Simulation summary

r²SCAN+rVV10 gives Ga4HCl6 (Pmn21) a B/G of 2.12, a longitudinal acoustic velocity of 2.94 km/s, a shear sound velocity of 1.58 km/s, a Debye-averaged speed of sound of 1.77 km/s, a Debye temperature (ΘD) of 183 K and a minimal lattice thermal conductivity (k_min) of 0.41 W/(m·K).
DFT (r2SCAN) gives IrNiB (No. 43) a bare plasma frequency ωpl of 2.85 eV, an rms Fermi velocity ⟨v_F²⟩^(1/2) of 2.53 ×10⁵ m/s, a bulk resistivity × electron mean free path of 17.3 ×10⁻¹⁶ Ω m², a minimum plasma frequency of 2.56 eV, a max. plasma freq. of 3.03 eV and a best-axis ρλ of 15.2 ×10⁻¹⁶ Ω m².
DFT (r2SCAN) predicts that Zn₉Au₄Ag₂ (No. 164) has a reflectivity (450 nm) of 71 %, a reflectivity (550 nm) of 70 %, a reflectivity (633 nm) of 74 % and a reflectivity (650 nm) of 74 %.
DFT (r2SCAN) predicts that ordered SrIn₀.₈Al₀.₂ (No. 123) has an average net Bader charge per Sr atom of 1.27 e, an average net Bader charge per In atom of -1.27 e and an average net Bader charge per Al atom of -1.28 e.
DFT (r2SCAN) predicts that CuIrRh₆ (No. 12) has an interband part of Im ε(ω) at a photon energy of 0.5 eV of 273, an interband part of Im ε(ω) at a photon energy of 0.75 eV of 195, an interband part of Im ε(ω) at a photon energy of 1 eV of 125, an interband part of Im ε(ω) at a photon energy of 1.25 eV of 81, an interband part of Im ε(ω) at a photon energy of 1.5 eV of 54 and an interband part of Im ε(ω) at a photon energy of 2 eV of 31.
DFT (r2SCAN) gives CdPd₅As (No. 123) a bare plasma frequency ωpl of 4.81 eV, an rms Fermi velocity ⟨v_F²⟩^(1/2) of 6.97 ×10⁵ m/s, a bulk resistivity × electron mean free path of 15.5 ×10⁻¹⁶ Ω m², a minimum plasma frequency of 4.60 eV, a max. plasma freq. of 5.20 eV and a best-axis ρλ of 12.5 ×10⁻¹⁶ Ω m².
r²SCAN+rVV10 predicts that C₅H₈N₁₂O₅ (No. 2) has a N 2p electron count per atom (filled states) of 3.2 and a band center ε_2p − E_VBM of occupied N states of -4.88 eV.
DFT (r2SCAN) gives BiGaZn (No. 216) an interband part of Im ε(ω) at a photon energy of 0.5 eV of 161, an interband part of Im ε(ω) at a photon energy of 0.75 eV of 376, an interband part of Im ε(ω) at a photon energy of 1 eV of 123, an interband part of Im ε(ω) at a photon energy of 1.25 eV of 43, an interband part of Im ε(ω) at a photon energy of 1.5 eV of 28 and an interband part of Im ε(ω) at a photon energy of 2 eV of 23.